Computed values

Ag$_{2}$LuGaSe$_{4}$ (I$\bar{4}$)
functional: PBEsol
C$_{33}$: 72.89 GPa
C$_{44}$: 11.71 GPa
VRH Poisson's ratio: 0.414
longitudinal sound speed in the polycrystalline material: 3.375 km s⁻¹
S-wave velocity of the polycrystalline material: 1.294 km s⁻¹
Debye characteristic temperature from elastic data: 147.1 K

AuGaO2 (R-3m)
functional: PBEsol
C$_{33}$: 456.5 GPa
C$_{44}$: 28.90 GPa
VRH Poisson's ratio: 0.349
longitudinal sound speed in the polycrystalline material: 4.940 km s⁻¹
S-wave velocity of the polycrystalline material: 2.378 km s⁻¹
Debye characteristic temperature from elastic data: 348.1 K

LaCu$_{2}$Al$_{3}$ (P6/mmm)
functional: PBEsol
C$_{33}$: 183.2 GPa
C$_{44}$: 77.43 GPa
Drude ħω_p (rms average over x, y and z): 4.373 eV
ω$_{p}$ (basal plane): 4.511 eV
c-axis Drude plasma frequency: 4.084 eV
ρ$_{0λ}$ averaged over transport directions: 16.77 10⁻¹⁶ Ω m²

La$_{2}$PtZnSi$_{2}$ (P$\bar{6}$m2)
functional: PBEsol
C$_{33}$: 113.0 GPa
C$_{44}$: 45.96 GPa
Drude ħω_p (rms average over x, y and z): 2.700 eV
ω$_{p}$ (basal plane): 3.054 eV
c-axis Drude plasma frequency: 1.792 eV
ρ$_{0λ}$ averaged over transport directions: 19.15 10⁻¹⁶ Ω m²

YTiIr$_{2}$Al (I$\bar{4}$m2)
functional: PBEsol
C$_{33}$: 242.6 GPa
C$_{44}$: 19.93 GPa
VRH Poisson's ratio: 0.416
longitudinal sound speed in the polycrystalline material: 4.370 km s⁻¹
S-wave velocity of the polycrystalline material: 1.660 km s⁻¹
Debye characteristic temperature from elastic data: 213.7 K

RuNi2Al3 (P4/mmm)
functional: HSE06
C$_{33}$: 360.4 GPa
C$_{44}$: 110.3 GPa
VRH Poisson's ratio: 0.252
longitudinal sound speed in the polycrystalline material: 7.022 km s⁻¹
S-wave velocity of the polycrystalline material: 4.042 km s⁻¹
Debye characteristic temperature from elastic data: 579.0 K

SrCa$_{2}$NAs (P4/mmm)
functional: PBEsol
C$_{33}$: 137.3 GPa
C$_{44}$: 40.47 GPa
VRH Poisson's ratio: 0.176
longitudinal sound speed in the polycrystalline material: 5.787 km s⁻¹
S-wave velocity of the polycrystalline material: 3.629 km s⁻¹
Debye characteristic temperature from elastic data: 421.8 K

AgCuCdSiTe$_{4}$ (I$\bar{4}$)
functional: PBEsol
C$_{33}$: 64.73 GPa
C$_{44}$: 25.94 GPa
VRH Poisson's ratio: 0.339
longitudinal sound speed in the polycrystalline material: 3.615 km s⁻¹
S-wave velocity of the polycrystalline material: 1.783 km s⁻¹
Debye characteristic temperature from elastic data: 194.4 K

1T-platinum ditelluride
functional: PBEsol
C$_{33}$: 64.66 GPa
C$_{44}$: 39.43 GPa
frequency of the highest optical mode at Γ in the computed cell: 170.5 cm^-1
VRH Poisson's ratio: 0.251
longitudinal sound speed in the polycrystalline material: 3.373 km s⁻¹
S-wave velocity of the polycrystalline material: 1.945 km s⁻¹

MgZnSe$_{2}$ (R$\bar{3}$m)
functional: PBEsol
C$_{33}$: 132.2 GPa
C$_{44}$: 33.44 GPa
VRH Poisson's ratio: 0.291
longitudinal sound speed in the polycrystalline material: 4.737 km s⁻¹
S-wave velocity of the polycrystalline material: 2.571 km s⁻¹
Debye characteristic temperature from elastic data: 318.4 K

GaAlSe$_{3}$ (R3c)
functional: PBEsol
C$_{33}$: 133.2 GPa
C$_{44}$: 24.68 GPa
VRH Poisson's ratio: 0.321
longitudinal sound speed in the polycrystalline material: 4.744 km s⁻¹
S-wave velocity of the polycrystalline material: 2.437 km s⁻¹
Debye characteristic temperature from elastic data: 295.5 K

CTiV (P$\bar{3}$m1), m/n superlattice, m = 2, n = 2
functional: PBEsol
C$_{33}$: 357.8 GPa
C$_{44}$: 52.00 GPa
Drude ħω_p (rms average over x, y and z): 3.152 eV
ω$_{p}$ (basal plane): 3.324 eV
c-axis Drude plasma frequency: 2.778 eV
ρ$_{0λ}$ averaged over transport directions: 14.51 10⁻¹⁶ Ω m²